Pt2GeSi in No. 51 (-2% biaxial strain in the (001) plane) was studied in DFT (r2SCAN), where its unit cell dimension a equals 4.851 Å, its cell parameter along the b axis equals 4.856 Å, its lattice constant c equals 5.066 Å, its crystallographic density D_x equals 13.66 g cm⁻³, its average distance from each atom to its closest neighbor equals 2.495 Å and its shortest center-to-vertex distance in the Ge coordination polyhedron equals 2.491 Å.